DFT results

| crystal | symmetry | case | theory | density of states within about 0.4 eV of the Fermi energy [states/eV per atom] |
|---|---|---|---|---|
| SrPdNiZn intermetallic | R3m, #160 | neutral antisite Zn on the Pd sublattice, 32-atom supercell | r2SCAN | 0.490 |
| NbW3S6Te2 | Cm | - | rVV10 | 0.324 |
| LiAgCu₄Ga₂S₈ | Amm2, #38 | - | r2SCAN | 0.619 |
| InAlBSb₃ | Imm2, #44 | neutral Al monovacancy, 30-atom supercell | LDA | 0.258 |
| 1T-silicon ditelluride | - | substitutional Se on the Si site, 25% Se-doped | HSE06+D3(BJ) | 0.265 |
| InGaAs2 | R-3m | - | HSE06 | 0.426 |
| V₃GaC (vanadium gallium carbide) | Cmcm, #63 | substitutional Si on the C site, on 1 of 6 sublattice sites | r2SCAN | 0.662 |
| ordered Y₂NiAl₀.₇₅Ga₀.₂₅ | I4/mmm, #139 | - | BEEF-vdW | 0.656 |